1. TeSe2 (P-3m1, #164): r2SCAN+D4 G-modulus 18 GPa, Young's modulus of elasticity 44 GPa
2. Rb3NaFe12O20 (F23, #196): r2SCAN+U ΔE_f -1.63 eV per atom